Simulation summary

Q: What does PBE give for the (001) surface of PtCu2 (space group Immm) (11.9 Å film)?
A: The mean distance to the nearest neighbour is 2.591 Å, the distance between the film's outermost nuclei is 10.40 Å and the shortest distance between two atoms is 2.574 Å.